DFT results

pristine Pt(111), reaction Ru(tmm)(CO)3 → Ru(tmm)(CO)2* + CO* (Ru(tmm)(CO)3 = tricarbonyl(trimethylenemethane)ruthenium) at a full inhibitor layer of ethanol (bound by EtOH → C2H5O* + ½ H2; 4.2 per nm²), less one molecule per cell,, cell footprint 1.67 nm², gas pressure set to 10 Pa | transition-state theory on r²SCAN+rVV10 (remark: not checked against measurements; from a constrained structure, not a true saddle; the top may be a constrained point on the way into the layer; with estimated vibrations) | lg(A/s⁻¹) for the forward reaction of the adsorbed reactant, T = 250 °C: 12.1 | log10 of the rate constant from the adsorbed state in s⁻¹ at 250 °C: 4.1
Ta (Im-3m), relaxed [111] tensile loading at a fixed hydrostatic pressure of 8 GPa, with the pressurized crystal as the stress and strain reference | r²SCAN | ε_trans (⊥ load, ⊥ [1-10]) at ε_axial = +12.5%: -4.2 % | ε_trans (⊥ load, ⊥ [1-10]) at ε_axial = +15%: -4.8 % | ε_trans (⊥ load, ⊥ [1-10]) at ε_axial = +17.5%: -5.3 % | ε_trans (⊥ load, ⊥ [1-10]) at ε_axial = +20%: -5.8 %
aqueous reaction of HF2⁻ with [B(OH)F2-OSiH3]⁻ (a cluster representing borosilicate glass) that breaks the B–O bond, microsolvated by 3 additional H2O, c(etchant) = 1 mol/L, dissociative path | DLPNO-CCSD(T)/CBS//B3LYP-D4 plus ωB97M-V/SMD solvation (remark: this method missed its lab check; continuum solvation is poor at so high a charge; rough, as its top isn't a saddle) | maximum Gibbs energy rise from the reactants or any minimum to a later transition state at 25 °C: 88.9 kJ mol⁻¹ | log10(k_Eyring/s⁻¹) per bond at 25 °C with 1 mol/L etchant: -2.8
amorphous Al2O3 with 7.2 OH/nm², reaction [C2H5O]* + Mo(PhEt)2 → [C2H5O]Mo(PhEt)* + PhEt (Mo(PhEt)2 = bis(ethylbenzene)molybdenum) at a full inhibitor layer of ethanol (bound by EtOH + OH* → C2H5O* + H2O; 5.4 per nm²), less one molecule per cell,, cell footprint 1.11 nm², gas pressure set to 10 Pa | transition-state theory on optB88-vdW//r²SCAN+rVV10 (remark: not checked against measurements; from a constrained structure, not a true saddle; one patch of a glass that a learned potential made; the slab has a lower form; the top may be a constrained point on the way into the layer; with estimated vibrations) | log10 of the reaction probability at 250 °C: -24.3
Au substituting for Si at the Σ5 (210)[001] symmetric tilt grain boundary in diamond-cubic Si, substituting for Si 0.8 Å from the boundary plane, charge 0, one solute atom per 0.99 nm² | r²SCAN (remark: not checked against measurements) | impurity segregation energy with respect to the substitutional position in bulk Si (negative = attractive): -0.69 eV
RuAl (Pm-3m), stretched along [100] with all other stress components relaxed to a constant 2 GPa hydrostatic tension, stress and strain in excess of their hydrostatic values | GGA-PBEsol (remark: not checked against measurements) | ideal tensile strength (first maximum of the true stress): 22.7 GPa | engineering tensile strain at peak stress: 15 %
GaSb (F-43m), slip by 1/6[11-2] on (111), glide-set plane, p-type with a carrier density of 10×10²⁰ cm^-3 | LDA on r²SCAN geometries (remark: not checked against measurements) | unstable stacking fault energy γ_usf with relaxation only normal to the slip plane: 921 mJ/m² | generalized stacking fault energy (GSFE) at the end of the slip path, relaxed only normal to the fault plane: 42.3 mJ/m²
gaseous TaEtCl4, name: tetrachloro(ethyl)tantalum | ωB97M-V//ωB97X-D3(BJ) | Ta 5d contribution to the orbital occupied by the extra electron at the optimized anion geometry: 72 % | Cl 3p contribution to the orbital occupied by the extra electron at the optimized anion geometry: 19 % | proportion of the added electron's orbital lying outside the occupied shells of the free atoms at the optimized anion geometry: 6 % | rms radius of the added electron's orbital at the anion equilibrium geometry: 1.7 Å
2H-MoSe2 (P63/mmc), Sn-on-Se substitution | G0W0 from r²SCAN + r²SCAN+rVV10 relaxation energies (remark: not converged with the cell's size; not checked against measurements) | ε(2-/-) − E_v: 0.99 eV
the gas-phase dissociation BBr3(thf)⁻ (in loosely held pieces) → BBr2(thf) + Br⁻, thf: tetrahydrofuran | ωB97M-V//ωB97X-D3(BJ) (remark: not checked against measurements) | dissociation energy (T = 0 K): 1.22 eV
F-doped amorphous In-Zn-O (one F_O, In:Zn = 5:1), E_F at CBM, vs. ½F2 and ½O2, original O-site coordination: 1 Zn (2.07 Å) + 3 In (2.16, 2.19, 2.33 Å) | HISS (remark: a learned potential made the glass; not checked against measurements; one site in one model) | defect formation energy, q = +1: -0.96 eV
the product complex of the gas-phase protolysis Mo(CH2CHCH2)Cp(CO)2 + N2H4 → Mo(CH2CHCH2)(NH2NH)(CO)2 + CpH, singlet | ωB97X-D3(BJ) | relative entropy at 298 K and 1 bar (vs. separated reactants): -169.7 J/(mol K) | Hirshfeld group charge Q of the atoms originating from the first reactant: 0.01 e
aqueous reaction H3PO4 + Sn(OH)3(OSi(OH)3) → Si(OH)3(OP(O)(OH)2) + Sn(OH)4, 1 M undissociated species in pure water, implicit solvent only | ωB97M-V/SMD//B3LYP-D4 (remark: checked against only a few measurements) | free energy of reaction ΔG_r (T = 25 °C): 1.0 kJ mol⁻¹ | electronic energy of reaction: 9.2 kJ mol⁻¹
reaction NbOCl2(g) + e⁻ → NbOCl⁺(g) + Cl⁻(g) + e⁻ | PBE0-D3(BJ)//ωB97X-D3(BJ) (remark: not checked against measurements) | thermochemical threshold E_th(0 K): 9.19 eV
the reaction Si2H6* → SiH3SiH2* + H* on Mo(110) precovered with 10.7 Si per nm², 1.12 nm² cell | RPBE//rev-vdW-DF2 | E_a,rev (from separately adsorbed products): 1.26 eV | TS energy vs. gas-phase reactant: 0.49 eV
the reaction AlH3I* → AlH3* + I* on Al-terminated Al3Ti(110) | rev-vdW-DF2 (remark: this method missed its lab check) | E_a from the adsorbed reactant: 0.27 eV
HCHO adsorbed on the hydroxylated monoclinic ZrO2 (-111) surface (4.5 bridging OH/nm²), molecular adsorption, coverage 0.75 nm⁻² | ωB97M-V//r²SCAN+rVV10 (remark: not checked against measurements; a bond of the surface opens) | ΔE_ads (negative means binding): -1.46 eV
reaction CH2C(O)CHC(CH2)O* + O* → CH2C(O)CHC(CH)O* + OH* on the Rh(211) surface | harmonic transition-state theory on RPBE//rev-vdW-DF2 | 200 °C forward rate constant per site at unit coverages, log10(k/s⁻¹): -2.0 | 300 °C forward rate constant per site at unit coverages, log10(k/s⁻¹): 0.6 | 400 °C forward rate constant per site at unit coverages, log10(k/s⁻¹): 2.4 | lg(k_rev/s⁻¹) at 300 °C, site-normalised, unit coverages: 0.2
gas-phase dissociative electron attachment e⁻ + GeH2(NMe2)2 → GeH(NMe2)2⁻ + H | B2GP-PLYP-D3(BJ)//ωB97X-D3(BJ) (remark: not checked against measurements) | thermochemical threshold E_th(0 K): 1.77 eV
c-BN, Cr-on-B substitution, RTA at 300 K, q = +1, S = 2/2, n_def = 1×10²⁰ cm⁻³, without phonon–carrier scattering | r²SCAN + T-matrix and Boltzmann transport (remark: this method missed its lab check on dopants that give free carriers; the defect's scattering is probably a little low; leaves out scattering by the defect's spin or reorientation) | cut-off frequency below which phonon modes account for 50% of the lattice heat conduction: 11 THz | cutoff phonon mean free path for 50% accumulation of κ_lat: 99 nm
the aqueous cleavage of the Ge-Si bond of Ge(SiH3)(OH)2-SiH3 (a cluster model of SiGe) by F⁻, 1 further explicit water, etchant at 1 mol/L, associative path | DLPNO-CCSD(T)/CBS//B3LYP-D4 plus ωB97M-V/SMD solvation (remark: this method missed its lab check; the change with temperature is unreliable; with so few waters the separated reactants lie too high, so the etchant seems too reactive; ωB97M-V's barriers for Ge and SiGe are far above those from measured etch rates) | log10(k_Eyring/s⁻¹) per bond at 80 °C with 1 mol/L etchant: -1.9
3C-SiC (F-43m), In on C's site, charge +2, 3 unpaired electrons | r²SCAN + T-matrix (remark: not checked against measurements; the defect's scattering is probably a little low; a weak resonance can come from the cell's size; leaves out scattering by the defect's spin or reorientation) | phonon frequency at the scattering resonance: 3.0 THz
CuS2 (Pnnm), (101)-oriented single crystal, current direction [010], completely diffuse boundary scattering at the surfaces | r²SCAN + a Boltzmann size-effect model (remark: not checked against measurements; its bulk resistivity comes from a calculation that missed its lab check) | resistivity at 295 K for a film thickness of 5 nm: 36.9 μΩ·cm | resistivity at 295 K for a film thickness of 10 nm: 31.5 μΩ·cm | resistivity at 295 K for a film thickness of 20 nm: 28.7 μΩ·cm
one Co atom on free-standing monolayer graphene with a V2 defect singly H-terminated at all 4 rim sites | rev-vdW-DF2 on r²SCAN+rVV10 geometries (remark: not checked against measurements; assumes that the spin changes freely) | activation energy for penetration of the sheet from its lowest-energy site: 1.33 eV
gas-phase dissociative ionization e⁻ + AlCl3(SMe2) → AlCl3 + Me2S⁺ + 2 e⁻ | PBE0-D3(BJ)//ωB97X-D3(BJ) (remark: not checked against measurements) | thermochemical threshold E_th(0 K): 9.78 eV
LuNiAl4 (Cmcm), r2SCAN structure, axes a < c < b | r²SCAN + spin-orbit coupling + Boltzmann transport with a constant mean free path (remark: the same calculation in r2SCAN missed its lab check; so anisotropic that a polycrystal's value can lie far from the mean) | normal Hall coefficient at 295 K (low field along a, negative for n-type conduction): 2.75 ×10⁻¹⁰ m³/C | ordinary R_H at 295 K (H ∥ b, low-field limit, negative if electron-like): 1.95 ×10⁻¹⁰ m³/C | low-field ordinary R_H (295 K, H ∥ c): 2.00 ×10⁻¹⁰ m³/C | ordinary Hall coefficient R_0 in the weak-field limit at 295 K, averaged over directions (negative for electron-like carriers): 2.23 ×10⁻¹⁰ m³/C
freestanding Hf0.5Zr0.5O2 membrane with (101) faces and 8 cation layers, derived from the polar oIII polymorph (Pca2_1), 1 × (H⁺ attached to the negative side, F⁻ to the positive side) per 37 Å² cell, Hf and Zr occupying alternate planes, polar along c | r²SCAN+rVV10 (remark: not checked against measurements) | cation-plane spacing d(1–2), numbered inwards from the face at the positive end of the polarisation: 1.664 Å | cation-plane spacing d(2–3), numbered inwards from the face at the positive end of the polarisation: 1.831 Å | cation-plane spacing d(3–4), numbered inwards from the face at the positive end of the polarisation: 1.819 Å | cation-plane spacing d(4–5), numbered inwards from the face at the positive end of the polarisation: 1.827 Å | cation-plane spacing d(5–6), numbered inwards from the face at the positive end of the polarisation: 1.784 Å | cation-plane spacing d(6–7), numbered inwards from the face at the positive end of the polarisation: 1.907 Å
pair of neutral Ti and Os atoms in vacuum, lowest-energy state found, with respect to the isolated atoms | scalar-relativistic PBE0 (remark: not checked against measurements) | pair interaction energy at an interatomic distance of 0.3 Å: 9364.0 eV | pair interaction energy at an interatomic distance of 0.35 Å: 6257.2 eV | pair interaction energy at an interatomic distance of 0.4 Å: 4276.6 eV | pair interaction energy at an interatomic distance of 0.45 Å: 2992.0 eV | pair interaction energy at an interatomic distance of 0.5 Å: 2148.6 eV | pair interaction energy at an interatomic distance of 0.6 Å: 1176.9 eV
cleavage of acac* into CH3C(O)CHC(CH2)O* and H* on Al/Ir-terminated IrAl(110), acac: acetylacetonate | optB88-vdW//rev-vdW-DF2 (remark: the same calculation in rev-vdW-DF2 missed its lab check) | E_a from the adsorbed reactant: 0.67 eV
tetragonal (P42/nmc) ZrO2 with Al on 6.25% of the cation sites and compensating vacancies on 1.56% of the O sites, clamped to the polar phase's (001) plane at 0% biaxial strain, in its own lowest orientation, one quasi-random Zr30Al2O63 cell | GGA-PBEsol (remark: the same calculation in r2SCAN+rVV10 missed its lab check) | direction-averaged clamped-strain static permittivity: 47.6 | zero-frequency out-of-plane permittivity, strain-clamped, with in-plane fourfold axis: 57.1 | smallest principal value of ε_r^S (static): 20.3 | second-largest principal static permittivity at constant strain: 49.7 | maximum principal value of the clamped static dielectric tensor (constant strain): 72.8
interstitial H in amorphous InGaZnO4 of low density (4.75 g/cm³), 168-atom sample no. 7 | HISS + transition-state theory with r²SCAN prefactors (remark: a learned potential made the glass; the activation energy is too high, to judge by measurements) | E_a from an Arrhenius fit of the defect diffusivity over 100–400 °C, charge state +1: 1.65 eV | log10 of the diffusion prefactor in cm²/s (charge +1, 100 to 400 °C): -1.3
hydroxylated (101) face of α-cristobalite (SiO2) bearing 4.9 Q³ silanols per nm², etch step (*O)3HfF + HCl(g) → (*O)2HfClF···*OH (HCl adding across the Hf-O back bond; Hf in place of the reacting Si atom), lateral cell size: 1.63 nm² | HSE06-D3(BJ)//r²SCAN+rVV10 with a ωB97M-V cluster correction (remark: r2SCAN+rVV10 missed its lab check on barriers; a lower adsorbed state, with the proton already passed, may exist) | E(TS) − E(adsorbed reactants): 0.36 eV